According to r2SCAN-D4//ωB97X-D3(BJ), the gas-phase dissociation AlMe2(SMe) → AlMe2 + SMe (remark: not checked against measurements) has a BDE at 0 K of 3.78 eV.

At the optB88-vdW//rev-vdW-DF2 level, the reaction Ti(HCl)NCl* → TiNCl* + HCl* on N/Ti-terminated TiN(100) (remark: the same calculation in rev-vdW-DF2 missed its lab check; freeing the products takes more than this barrier; a reactant or product has no intact minimum) shows a reaction barrier measured from the adsorbed reactant of 0.13 eV.

At the r2SCAN ΔSCF on r2SCAN+rVV10 geometries level, a C atom (bonded to 3 H and C; one of 2 alike) of intact adsorbed acetone on bare, unpassivated NiSi(010) (space group No. 62, Pnma setting, b shortest) (coverage 0.89 × 10¹⁴ cm⁻²) (remark: its lab check passed, but had no case like this; the thin slab distorts; the surface is metastable, as it has a lower form) shows a C 1s core-level binding energy relative to E_F (calibrated against one experimental peak) of 284.22 eV.

At the PBEsol on r2SCAN geometries level, vacancy-assisted molybdenum migration in hexagonal titanium diboride (TiB2) (P6/mmm) (occupying the Ti lattice site, associated with a missing Ti atom) (remark: not checked against measurements; may not be converged with the cell's size) shows a binding energy of the solute–vacancy pair (positive values mean binding) of 0.53 eV.

According to ωB97M-V/SMD//B3LYP-D4 with no outer waters, YCl2(H2O)6⁺ (aq) (dodecahedral geometry, singlet state) has a HOMO level of -10.215 eV, a lowest virtual orbital energy ε_L (possibly a diffuse state) of 0.367 eV, a ΔG_solv (implicit solvent) of -366.3 kJ mol⁻¹ and a dipole moment about the center of mass of 5.81 D.

At the r2SCAN+rVV10//rev-vdW-DF2 level, cyclo[C(CH2CH3)(O)CHCHCHCH](ads) → CH3CH2C(O)CHCHCHCH(ads) on Mo(110) (remark: the same calculation in rev-vdW-DF2 missed its lab check) shows a reaction barrier measured from the adsorbed reactant of 0.58 eV.

At the r2SCAN+rVV10 level, the polar Pca2₁ phase of Hf0.5Zr0.5O2 with 6.25 cat.% Ga and compensating vacancies on 1.56% of O sites ((111) film, equibiaxial strain 0%, one SQS realization, cell contents Hf15Zr15Ga2O63) shows an effective coordination number of O of 3.3 and an average bond length l_av of O of 2.121 Å.

At the r2SCAN+rVV10//rev-vdW-DF2 level, MoOCl3* → MoCl3* + O* on the Si-terminated (10-11) surface of hexagonal MoSi2 (remark: this method puts whole depositions too far uphill; the surface itself rearranges) shows a reaction energy for separately adsorbed reactants and products of -0.25 eV.

At the LAK on r2SCAN geometries level, an O atom (bonded to 2 In and 2 Zn at 1.96 to 2.24 Å) in a-In–Ga–Zn–O with cation ratio In:Ga:Zn = 5:1:6 (pristine structure from quench run 1) (remark: such values missed their lab check; a learned potential made the glass) shows a nuclear quadrupole coupling constant C_Q of ¹⁷O of -1.44 MHz.

According to HSE06 on r2SCAN geometries, an H atom (neighbours In at 1.79 Å (which has 5 O), Zn at 2.02 Å (4 O); nearest O at 2.32 and 2.55 Å) at an O vacancy holding two H (charge 0; as two H on metals; the missing O was bonded to 1 In, 2 Ga and 1 Zn; nearest metals Zn at 1.9 Å, Ga at 2.0 Å, In at 2.2 Å, Ga at 3.0 Å and Ga at 3.2 Å) in a-In–Ga–Zn–O with cation ratio In:Ga:Zn = 1:2:1 (remark: such values missed their lab check, which had only other elements; a learned potential made the glass; includes a lasting rearrangement of the glass) has a ²H C_Q of 0.044 MHz and an EFG tensor asymmetry of 0.28.

According to PBE0-D3(BJ)//ωB97X-D3(BJ), the reactant complex of the gas-phase protolysis SnCl2 + N2H4 → Sn(NH2NH)Cl + HCl (singlet) (remark: not checked against measurements) has an enthalpy at 298 K with respect to the infinitely separated reactants of -102.8 kJ mol⁻¹.

At the r2SCAN on r2SCAN+rVV10 geometries level, a C atom (bonded to H and 2 C, and to Si of the surface; one of 2 alike) of intact adsorbed benzotriazole on bare (100)-oriented silicon surface with asymmetric dimers in a primitive (2×2) pattern (coverage 0.85 × 10¹⁴ cm⁻²) shows a Bader atomic charge q(C) in the electronic ground state of -0.43 e, a QTAIM charge of C in the presence of the core hole, including the hole's charge of -1.23 e, a core-hole-induced increase in the adsorbate's Bader electron count (overestimates CT) of 0.37 and a CLS_max − CLS_min for C 1s over like atoms (initial state) of 0.16 eV.

At the ωB97X-D3(BJ) level, gaseous Zn(vinyl)2 (name: divinylzinc) shows a zero-point energy of 2.276 eV.

According to PBEsol ΔSCF on HSE06+D3(BJ) geometries, an S atom (bonded to 1 O at 1.57 Å and 3 Mo at 2.36 to 2.38 Å; 1.6 Å from the defect's centre; 1.2 Å into the monolayer MoS2 from the interface) at an O dangling bond (backed by one Si) (charge +1; 0.3 Å into the amorphous SiO2 from the interface) in a stack of amorphous SiO2 on monolayer MoS2 (remark: atoms' shifts narrowly missed their lab check; one small model of the interface; atoms move off their sites) has a core-level S 2p binding-energy shift (relative to the mean line inside the monolayer MoS2 without the defect) of 3.14 eV, an initial-state part of the S 2p shift (relative to the mean line inside the monolayer MoS2 without the defect) of 2.99 eV and a final-state (screening) part of the S 2p shift (relative to the mean line inside the monolayer MoS2 without the defect) of 0.15 eV.

According to scalar-relativistic CCSD(T), a pair of neutral Ne and Ag atoms in vacuum (lowest electronic state found, relative to the separated-atom limit) (remark: not checked against measurements) has an E_int at R = 0.2 Å of 8730.0 eV, an E_int at R = 0.25 Å of 5370.8 eV, an E_int at R = 0.3 Å of 3511.0 eV, an E_int at R = 0.35 Å of 2426.7 eV, an E_int at R = 0.4 Å of 1747.5 eV and an E_int at R = 0.45 Å of 1274.0 eV.

According to r2SCAN, F segregated at the Σ7 (321)[-111] symmetric tilt grain boundary in fcc Rh (X_Rh substitutional at the GB, distance to GB plane 0.6 Å, one X atom per 0.81 nm²) (remark: this method missed its lab check) has a segregation energy relative to a substitutional site in bulk Rh (negative = favorable segregation) of -1.25 eV.